## Ag2CuSe4Sn (I-42m), (100) slab, 5.7 Å film
r2SCAN meta-GGA results
density of electronic states g(E) within roughly 0.2 eV on either side of the Fermi level: 0.484 states/eV per atom

## CFe2Ge2LaY (Cm), (010) slab, 4.0 Å film
r2SCAN meta-GGA results
density of electronic states g(E) within roughly 0.2 eV on either side of the Fermi level: 0.618 states/eV per atom

## CoNi4Cu5 (C2/m), (100) surface, 12.4 Å film
HISS results
density of electronic states g(E) within roughly 0.2 eV on either side of the Fermi level: 0.209 states/eV per atom
electron spin polarization in an energy window around E_F: 9.99 %
largest on-site spin moment: 1.906 μB

## CoFe2Mn3 (Cmm2), (010) slab, 3.9 Å film
r2SCAN meta-GGA results
density of electronic states g(E) within roughly 0.2 eV on either side of the Fermi level: 0.792 states/eV per atom
electron spin polarization in an energy window around E_F: -53.72 %
largest on-site spin moment: 4.026 μB

## Ni3Pd (C2/m), (010) slab, 6.4 Å film
r2SCAN meta-GGA results
density of electronic states g(E) within roughly 0.2 eV on either side of the Fermi level: 0.912 states/eV per atom
electron spin polarization in an energy window around E_F: -65.17 %
largest on-site spin moment: 1.116 μB

## AgCa2Cu2 (C2/c)
HSEsol results
density of electronic states g(E) within roughly 0.2 eV on either side of the Fermi level: 0.344 states/eV per atom

## As2HfMg (R-3m), (11-20) slab, 11.4 Å film
DFT (PBEsol) results
density of electronic states g(E) within roughly 0.2 eV on either side of the Fermi level: 0.148 states/eV per atom

## BaSr (P-3m1), (10-10) surface, 3.7 Å film
DFT (PBEsol) results
remark: doubtful
density of electronic states g(E) within roughly 0.2 eV on either side of the Fermi level: 2.605 states/eV per atom

## CoMnSiV (F-43m), (110) slab, 5.9 Å film
r2SCAN meta-GGA results
remark: doubtful
density of electronic states g(E) within roughly 0.2 eV on either side of the Fermi level: 0.714 states/eV per atom
electron spin polarization in an energy window around E_F: -32.04 %
largest on-site spin moment: 2.689 μB

## AlNiTi2 (I4/mmm), (100) slab, 8.2 Å film
optPBE-vdW results
density of electronic states g(E) within roughly 0.2 eV on either side of the Fermi level: 1.027 states/eV per atom

## In2Mg6N (Fm-3m), (111) slab, 10.2 Å film
r2SCAN meta-GGA results
density of electronic states g(E) within roughly 0.2 eV on either side of the Fermi level: 0.489 states/eV per atom

## LaSeSn (P4/nmm), (100) slab, 16.7 Å film
r2SCAN meta-GGA results
remark: doubtful
density of electronic states g(E) within roughly 0.2 eV on either side of the Fermi level: 0.400 states/eV per atom

## CoGa3Ti2 (P6_3/mmc), (10-10) slab, 4.3 Å film
HISS results
density of electronic states g(E) within roughly 0.2 eV on either side of the Fermi level: 0.382 states/eV per atom
electron spin polarization in an energy window around E_F: 11.51 %
largest on-site spin moment: 1.793 μB

## Sr2In2Al (C2/m)
OFR2 results
density of electronic states g(E) within roughly 0.2 eV on either side of the Fermi level: 0.476 states/eV per atom

## Au5Ca6Pd (Cmmm), (010) slab, 7.5 Å film
r²SCAN+SOC results
remark: doubtful
density of electronic states g(E) within roughly 0.2 eV on either side of the Fermi level: 0.527 states/eV per atom

## Co3Ga4 (R-3m), (0001) slab, 6.4 Å film
DFT (PBEsol) results
density of electronic states g(E) within roughly 0.2 eV on either side of the Fermi level: 0.629 states/eV per atom

## GaMnSn (I4/mmm), (001) slab, 18.3 Å film
r2SCAN meta-GGA results
density of electronic states g(E) within roughly 0.2 eV on either side of the Fermi level: 0.454 states/eV per atom
electron spin polarization in an energy window around E_F: -23.76 %
largest on-site spin moment: 3.813 μB

## GaMgZn (C2/m)
SG4 results
density of electronic states g(E) within roughly 0.2 eV on either side of the Fermi level: 0.304 states/eV per atom

## AlP3 (R-3m)
HSE12 results
density of electronic states g(E) within roughly 0.2 eV on either side of the Fermi level: 0.016 states/eV per atom

## GeHf (Fm-3m), (001) slab, 16.1 Å film
optB88-vdW results
density of electronic states g(E) within roughly 0.2 eV on either side of the Fermi level: 0.193 states/eV per atom

## CoMo3Ni2Si3 (Imm2), (100) slab, 3.7 Å film
DFT (PBEsol) results
density of electronic states g(E) within roughly 0.2 eV on either side of the Fermi level: 1.006 states/eV per atom

## Au3Cu4Rh (C2/m), (100) slab, 6.0 Å film
r²SCAN+SOC results
remark: doubtful
density of electronic states g(E) within roughly 0.2 eV on either side of the Fermi level: 0.440 states/eV per atom

## Mo2V (P2_1/m), (010) slab, 10.9 Å film
HISS results
density of electronic states g(E) within roughly 0.2 eV on either side of the Fermi level: 0.604 states/eV per atom

## BaIrNiSi2 (I-4m2), (100) slab, 4.0 Å film
r²SCAN+rVV10 results
remark: doubtful
density of electronic states g(E) within roughly 0.2 eV on either side of the Fermi level: 0.595 states/eV per atom

## Pd3Au2In2Sn (R3m), (11-20) surface, 6.6 Å film
GAM results
remark: doubtful
density of electronic states g(E) within roughly 0.2 eV on either side of the Fermi level: 0.522 states/eV per atom

## Ta3Mo5 (I4mm), (100) surface, 11.2 Å film
HSE06 hybrid DFT results
density of electronic states g(E) within roughly 0.2 eV on either side of the Fermi level: 0.570 states/eV per atom

## HfZr2TiN4 (P4mm), (110) surface, 6.7 Å film
DFT (PBEsol) results
remark: doubtful
density of electronic states g(E) within roughly 0.2 eV on either side of the Fermi level: 0.385 states/eV per atom

## Ti2C (Pnma), (100) surface, 19.8 Å film
DFT-LDA results
density of electronic states g(E) within roughly 0.2 eV on either side of the Fermi level: 0.779 states/eV per atom

## MgNi2Ta (P4/mmm), (110) slab, 4.3 Å film
r²SCAN+rVV10 results
density of electronic states g(E) within roughly 0.2 eV on either side of the Fermi level: 0.762 states/eV per atom

## Ge4MoW (P4/mmm), (110) slab, 7.0 Å film
r²SCAN+SOC results
density of electronic states g(E) within roughly 0.2 eV on either side of the Fermi level: 0.678 states/eV per atom

## TaW (Fd-3m)
r²SCAN+SOC results
density of electronic states g(E) within roughly 0.2 eV on either side of the Fermi level: 0.749 states/eV per atom
mean magnitude of the group velocity on the Fermi surface: 6.318 10⁵ m/s

## LaPdGeP (P4/nmm), (100) surface, 8.3 Å film
vdW-DF-cx results
density of electronic states g(E) within roughly 0.2 eV on either side of the Fermi level: 0.471 states/eV per atom